Formula; Space group; Case; Functional; Remark; Result
amorphous In-Zn oxide (In:Zn = 1:3); -; "O atom (bonded to 2 In and 2 Zn; 3.41 Å from the defect) at an O vacancy holding one H (charge -1; as H on metal; the missing O was bonded to 1 In and 3 Zn; nearest metals Zn at 1.3 Å, In at 2.0 Å, Zn at 2.1 Å, Zn at 2.3 Å and Zn at 3.1 Å)"; LAK on r2SCAN geometries; "such values missed their lab check; a learned potential made the glass; it may ionize in a larger cell; metals trap two of the electrons, and in HSE06 such forms are almost never as stable as charge +1"; ¹⁷O quadrupole coupling constant (C_Q) -1.69 MHz
monoclinic zirconium oxide; -; Sr-Ta pair (Sr_Zr–Ta_Zr), charge -2, spin 1/2, about C1 symmetry, nucleus: Zr with 7 O at 1.99 to 2.32 Å, 3.92 Å from the atom with the most spin; HSE; not checked against measurements; "CQ(⁹¹Zr) -35.3 MHz; EFG asymmetry parameter η 0.47"
Al3Zr; I4/mmm; free-standing 0.44 nm thick (101) film, D023 structure, 9 atomic layers, both faces Al-terminated and cut 0.49 Å above the next Al layer, 300 K, current along [010]; r²SCAN; "not checked against measurements; the relaxation wasn't fully converged; magnetic here, unlike the bulk, perhaps spuriously; functionals differ widely on its moments"; "conductance per unit width in the ballistic limit 2.97 G₀/nm; area-specific ballistic conductance G_bal/A 0.526 ×10¹⁵ S/m²; bulk-normalized ballistic conductance per area 1.21; conductivity ratio σ/σ_bulk assuming equal, constant relaxation times 0.612; relative contribution of the majority spin channel to the total ballistic conductance 54 %"
zinc-blende InP; F-43m; In on P's site, charge +3, spin 1/2, about Cs symmetry, nucleus: In with 3 P at 2.49 to 2.56 Å and 1 In at 2.87 Å, 2.87 Å from the atom with the most spin, mean of 2 alike; HSE; "this charge is never the stable one; the isotropic part lacks core polarization"; "¹¹⁵In hyperfine A-tensor eigenvalue with the smallest absolute value 97.8 MHz; principal ¹¹⁵In hyperfine coupling constant of intermediate magnitude 101 MHz; largest-magnitude principal value of the ¹¹⁵In hyperfine tensor 306 MHz"
CuAu-I ordered GaInAs2; P-4m2, #115; Be-Te pair (Be_Ga–Te_As), In and Ga in alternate (001) planes (the real alloy is mostly random), charge 0, Cs symmetry, local vibrational mode: the highest of 3, mainly a stretch of As-Be; r²SCAN; -; "harmonic frequency 465 1/cm; harmonic frequency calculated in the 64-atom host supercell with one k-point 478 1/cm"
AlSc; Pm-3m, #221; Ag diffusion via vacancies, on Al's site, paired with a vacancy of Al, rich limits set by the pure elements or spontaneous vacancies, ignoring other compounds; r²SCAN; "this method missed its lab check; the whole cell distorts, so it may depend on the cell's size; an upper bound; diffusion in real samples may be far faster"; "activation energy of diffusion with equilibrium vacancies, Sc-rich 3.18 eV; activation energy of diffusion with equilibrium vacancies, Al-rich 4.17 eV"
4H-carborundum; -; vanadium substitutional on Si paired with the C self-interstitial, 4H polytype, charge +2, Cs symmetry, local vibrational mode: the 3rd highest of 3 found about its light atoms, mostly of atoms other than the defect's C, in a phonon gap; PBEsol at r2SCAN's lattice; "its lab check passed, but had no case like this; further local modes may be missing"; harmonic frequency 636 1/cm
initially bare Ru(10-10), after adsorbing 8.7 H per nm²; -; reaction H(g) → H(surface), 0.92 nm² cell; r2SCAN+rVV10; "this method missed its lab check; its electronic state is in doubt; r2SCAN+rVV10's magnetism here may be an artefact"; mean differential reaction energy over the range from zero to this coverage -2.99 eV
diamond cubic elemental silicon; -; Bi-S pair (Bi_Si–S_Si), in its lowest form at each charge; HSE; -; "ΔV_rel (q = +1, EF = EV) 12.7 Å3; relaxation volume of the defect with charge +1, electron chemical potential at the CBM 9.9 Å3; biaxial strain coefficient of the formation energy ((001) plane, tensile strain positive) in charge state +1, Fermi energy at the valence-band maximum -98 meV/%; strain sensitivity of the defect formation energy under [110] uniaxial tensile stress, signed minimum over orientations (q = +1, Fermi level at VBM) -90 meV/%; max. dE_f/dε over orientations (uniaxial stress ∥ [110], tensile ε > 0, q = +1, EF = E_VBM) -2 meV/%"
gaseous Zn(CH2tBu)Cl; -; name: chloro(neopentyl)zinc; G0W0@ωB97X-D3(BJ)//ωB97X-D3(BJ); not checked against measurements; "binding energy of occupied level 8, counted from the highest, with levels of like energy grouped 14.3 eV; binding energy of occupied level 9, counted from the highest, with levels of like energy grouped 15.5 eV; binding energy of occupied level 10, counted from the highest, with levels of like energy grouped 15.7 eV; binding energy of occupied level 11, counted from the highest, with levels of like energy grouped 17.3 eV; binding energy of occupied level 12, counted from the highest, with levels of like energy grouped 17.4 eV; binding energy of occupied level 13, counted from the highest, with levels of like energy grouped 17.5 eV"
reaction Cu(hfac)2(g) + chd(g) → Cu(s) + 2 Hhfac(g) + C6H6(g); -; Hhfac: hexafluoroacetylacetone (enol), chd: 1,3-cyclohexadiene, hfac: hexafluoroacetylacetonate; ωB97M(2) with measured sublimation enthalpies; the same calculation in ωB97M-V missed its lab check; ΔH_298K for the reaction -1.01 eV
reaction Ni(dmap)2(g) + 2 Al(CH3)3(g) → Ni(s) + 2 Al(dmap)(CH3)2(g) + C2H2(g) + 2 H2(g); -; dmap: 1-dimethylamino-2-propoxide; r2SCAN+rVV10//rev-vdW-DF2; this method missed its lab check, putting depositions too far uphill; "reaction energy (electronic) -0.70 eV; ΔrG at 200 °C, pi = 1 bar for every gas -2.02 eV; ΔrG at 300 °C, pi = 1 bar for every gas -2.22 eV; ΔrG at 400 °C, pi = 1 bar for every gas -2.43 eV"
HfO2; Pca21; Fe on Hf's site, in the growth that favours it most, with chemical potentials relative to the elements of -2.59 eV for Fe and -9.15 eV for Hf; r2SCAN with HSE06 band edges; not checked against measurements; "ΔEf(q = +1) with the Fermi energy at the VBM 0.88 eV; ΔEf(q = 0) with the Fermi energy at the VBM 2.01 eV; ΔEf(q = -1) with the Fermi energy at the VBM 3.33 eV; ΔEf(q = -2) with the Fermi energy at the VBM 6.93 eV; ΔEf(q = -3) with the Fermi energy at the VBM 12.35 eV; ΔEf(q = -4) with the Fermi energy at the VBM 17.92 eV"
CoSi2(111) with an Si-Co-Si surface trilayer, originally bare, with an adsorbed O density of 12.8 atoms nm⁻²; -; 1.10 nm² cell; rev-vdW-DF2//r2SCAN+rVV10; a rebuilt layer, which a real surface needn't reach; "work function 5.17 eV; ΔΦ relative to the unmodified surface -0.13 eV"
2H-aluminium nitride; -; Y-N pair (Y_Al–N_i), charge +2, spin 1/2, about C1 symmetry, nucleus: Y with 6 N at 2.11 to 3.10 Å, part of the defect, 2.35 Å from the atom with the most spin; HSE; the isotropic part lacks core polarization; "isotropic hyperfine constant a of yttrium-89 3.63 MHz; axial component b of the ⁸⁹Y hyperfine tensor (where A∥ = a + 2b) -0.61 MHz"
amorphous In2O3; -; O atom (bonded to 3 In at 2.05 to 2.10 Å), defect-free, quenched sample 5; r²SCAN; "such values missed their lab check; a learned potential made the glass; the sign means little, as η is near 1"; "¹⁷O quadrupole coupling constant (C_Q) 3.31 MHz; EFG asymmetry parameter η 0.93"